Simulation summary

Q: What does GGA-PBEsol give for the band of the O-H stretch of OH bonded to three Al (one mode per cell) at the reacting site after the step O-H* + HfCl4 → O-HfCl3* + HCl on hydroxylated α-Al$_2$O$_3$(1$\bar{1}$02) (4.1 terminal OH/nm², 4.1 bridging OH/nm²) (1.2 nm² cell) (remark: not checked against measurements; the product may have lower forms)?
A: The IR intensity per cell with the field normal to the surface is 9.4 km/mol.

Q: What does r2SCAN+rVV10//rev-vdW-DF2 give for the reaction H2O* + F* → HF* + OH* on Ir(211) precovered with 12.8 F per nm² (1.09 nm² cell) (remark: the same calculation in rev-vdW-DF2 missed its lab check on clean surfaces' barriers; the layer rearranges into a higher form than its reference, and a lower one may exist; an adsorbed state may be short-lived)?
A: The reverse barrier height, E$_b$,rev, from products at infinite separation on the surface is 0.52 eV.

Q: What does PBEsol on HSE06 geometries give for Al on the Zr site paired with Y on the Hf site in ordered Hf$_{0.5}$Zr$_{0.5}$O$_2$ (space group Pc) (polar orthorhombic phase, Hf and Zr in alternate (001) planes, charge -1, spin 1/2, about C1 symmetry, nucleus: Y with 7 O at 2.14 to 2.43 Å, part of the defect, 2.43 Å from the atom with the most spin) (remark: this charge is never the stable one; the isotropic part lacks core polarization)?
A: The isotropic HFCC of ⁸⁹Y is 0.54 MHz and the anisotropic ⁸⁹Y hyperfine parameter b (A∥ = a + 2b) is -0.53 MHz.

Q: What does HISS give for an O vacancy near the interface of GeO2 on Ge(001) (5.1 Å into the amorphous GeO2 from interface 2, total charge 0, reaction: Ge-Ge + a free H atom → Ge• + H-Ge, or a bridge of H) (remark: one path at one site in one model; the start is hardly a minimum; not checked against measurements)?
A: The E$_{init}$ relative to the isolated neutral site and a free H atom is 0.02 eV.